Calculated properties

## gaseous Si(OH)3(OCH(CH3)2)
ωB97X-D3(BJ) results
molecular dipole moment: 0.52 D

## gaseous AlC5H12N, the monomer of Al2(C5H10N)2H4 (C5H10N has SMILES C1CC[N-]CC1), from the crystal with space group P21/c, 2 formula units per primitive cell
rev-vdW-DF2 results
molecular dipole moment: 1.29 D
lowest harmonic vibrational wavenumber: 92 1/cm

## gaseous CHCCHCCCHCHO
PBE0-D3(BJ) results
permanent dipole moment: 4.04 D
HOMO energy: -7.32 eV
calculated frontier orbital energy gap: 4.09 eV
vibrational zero-point energy: 211.8 kJ mol⁻¹
standard entropy S° at 298 K: 369 J/(mol K)

## gaseous ZnMe(NC4H8), NC4H8: pyrrolidino
PBE0-D3(BJ) results
dipole moment μ: 0.33 D
HOMO level: -5.59 eV
calculated E_LUMO − E_HOMO: 5.20 eV
zero-point correction: 404.3 kJ mol⁻¹
standard entropy S° at 298 K: 400 J/(mol K)
calculated harmonic wavenumber of the strongest IR absorption band: 2928 1/cm

## isolated neutral W–Bi atom pair, lowest electronic state found, positive if the Bi end is positive
scalar-relativistic r2SCAN results
net electric dipole at a pair distance of 1 Å: -0.77 D
net electric dipole at a pair distance of 1.1 Å: -1.10 D
net electric dipole at a pair distance of 1.2 Å: -1.13 D
net electric dipole at a pair distance of 1.3 Å: 0.29 D
net electric dipole at a pair distance of 1.4 Å: 0.50 D
net electric dipole at a pair distance of 1.5 Å: 0.77 D

## isolated neutral Cu–I atom pair, lowest electronic state found, positive if the I end is positive
scalar-relativistic r2SCAN results
net electric dipole at a pair distance of 2.2 Å: -3.61 D

## isolated neutral B–Ag atom pair, lowest electronic state found, positive if the Ag end is positive
scalar-relativistic r2SCAN results
net electric dipole at a pair distance of 0.9 Å: -2.03 D
net electric dipole at a pair distance of 1 Å: -1.61 D
net electric dipole at a pair distance of 1.1 Å: -1.17 D
net electric dipole at a pair distance of 1.2 Å: -0.72 D
net electric dipole at a pair distance of 1.3 Å: -0.29 D
net electric dipole at a pair distance of 1.4 Å: 0.12 D

## gaseous Si(OCH3)2(CH2CH2CH3)(OSi(OSiH3)3)
ωB97X-D3(BJ) results
molecular dipole moment: 2.85 D